Calculations on HfTa2S2Se4 (space group P3m1) with TM yield an average DOS within approximately ±0.2 eV of the Fermi level of 0.614 states/eV per atom.
With MS-PBEl, we obtain for Cu₃As (space group Pm3̄n) (remark: doubtful) an average DOS within approximately ±0.2 eV of the Fermi level of 0.295 states/eV per atom.
With r²SCAN, we obtain for Ni₂Pd₈Ga (space group C2/m) (FM state) (remark: doubtful: it includes the strain energy of another functional's geometry) a formation enthalpy of -0.16 eV atom⁻¹.
With HSE06, we obtain for Ba₂HgMoO₆ (space group Fm3̄m) a calculated minimum vertical band gap of 3.588 eV.
Calculations on RbKMoCl₄Br₂ (space group C2) (under uniaxial strain of -1.2% in the [001] direction) with HISS yield a calculated energy band gap of 2.14 eV.
With HSE06, we obtain for Nb₃Ru₅Ni₄ (space group Pmmm) (-1% (100) biaxial strain) a calculated energy band gap of 0.00 eV.
With CAM-B3LYP, we obtain for CoPSe (space group P2₁3) a calculated minimum vertical band gap of 4.793 eV.
With PBEsol, we obtain for CuMn₂NbO₆ (space group R3) a lowest optical phonon frequency at Γ (imaginary shown as negative) of 66.94 cm-1.
Calculations on BaSrPbRuO₆ (space group F4̄3m) with HSE06 (remark: not the ground state; without LO-TO splitting) yield a highest optical phonon frequency at Γ of 676 cm-1.
With r2SCAN+D3(BJ)-ATM, we obtain for C8H6N2O2S4 (space group P-1) an electron effective mass of 1.02 m_e.
With r²SCAN, we obtain for ZrSnSi₂O₈ (space group I4̄) (-3% (001) biaxial strain) an electron effective mass of 0.52 m_e.
Calculations on Eu₂MgZnAl₆ (space group C222) with PBEsol+SOC yield an average DOS within approximately ±0.2 eV of the Fermi level of 0.899 states/eV per atom, a maximum local spin moment of 6.484 μ_B and a maximum absolute site-resolved orbital moment m_orb of 0.354 μ_B.
With rSCAN, we obtain for TaAs₂ (space group C2/m) (-1% (001) biaxial strain) a calculated energy band gap of 0.00 eV.
Calculations on AlTi₂C (space group Cmmm) with PBEsol yield a V/N of 13.8 Å^3/atom.
Calculations on ZnSc₂HfO₆ (space group P6̄m2) with SevenNet-l3i5 (machine-learned potential) yield a formation enthalpy of -2.89 eV atom⁻¹.
With r2SCAN-L, we obtain for Co₂AgAl₄ (space group R3̄m) (FM state) (remark: doubtful: it includes the strain energy of another functional's geometry) a formation enthalpy of -0.19 eV atom⁻¹.
Calculations on MnPt₄Ni₅ (space group P4/m) with PBEsol yield a V/N of 12.6 Å^3/atom.
With MACE-MPA-0 (machine-learned potential), we obtain for Sr₃Ga₂O₆ (space group I4/mmm) a formation enthalpy of -2.55 eV atom⁻¹.
With HSE06+D3, we obtain for C₆H₆AlIO₂ (space group P1̄) (at p = 1 GPa) (remark: doubtful) an electron effective mass of 3.05 m_e.
With SCAN+rVV10, we obtain for HfMoNb (space group P4/nmm) a V/N of 17.9 Å^3/atom.
Calculations on PdSe₂ (space group Pa3̄) (sheared by +3.6% between the [110] and [001] axes) with PET-OMat-S (machine-learned potential) yield a strain energy per atom of 1.485 meV atom⁻¹ and a shearing stress (τ) of 0.667 GPa.
Calculations on Ta5Ga2C3 (space group R-3m) with PET-OMat-S (machine-learned potential) yield a stiffness matrix element C44 of 142.2 GPa, a Poisson's ratio (Voigt–Reuss–Hill average) of 0.265, a longitudinal acoustic velocity (polycrystalline average) of 5.253 km s⁻¹, a polycrystalline transverse sound velocity of 2.972 km s⁻¹ and an elastic-constant Debye temperature T_D of 410.0 K.
Calculations on 3R-Lu₂CCl₂ with r2SCAN+D4 yield a calculated energy band gap of 1.24 eV.
With SevenNet-0 (machine-learned potential), we obtain for Ca₃Cd₂Ge₄ (space group C2/m) a compression modulus of 43 GPa.
With MACE-MPA-0 (machine-learned potential), we obtain for antiperovskite Cu₄N (space group Pm3̄m) (remark: without LO-TO splitting) a highest optical phonon frequency at Γ of 557 cm-1.
Calculations on SnPTe₃ (space group R3̄) with r2SCAN+D3(BJ) yield a calculated energy band gap of 0.00 eV.
With PBEsol+DMFT, we obtain for CdCu3O4 (space group Pm-3n) a largest long-lived d-shell local moment in the paramagnetic state of 0.816 μ_B and a largest instantaneous d-shell moment m_inst of 0.932 μ_B.
With HSE06, we obtain for ZnIn₂SnSb₄ (space group Fmm2) a median of the energy distribution of optical transitions of 3.217 eV.
With r2SCAN+rVV10, we obtain for Cr3AlN2 (space group P63/mmc) a formation enthalpy of -0.54 eV atom⁻¹.
Calculations on HfTiFe₃Sb₂ (space group R3m) (at the lattice parameters of HfTiFe₃As₂) with HSE06 yield a mean nearest-neighbor separation of 2.448 angstrom and a Sb-site bond distance averaged over the first neighbor shell of 2.588 angstrom.
Calculations on Cu₃Co₄Ru (space group Cm) with PET-OMat-S (machine-learned potential) yield a compression modulus of 170 GPa.
Calculations on Ni2Ge (space group P63/mmc) with PET-OMat-S (machine-learned potential) yield a V/N of 11.8 Å^3/atom.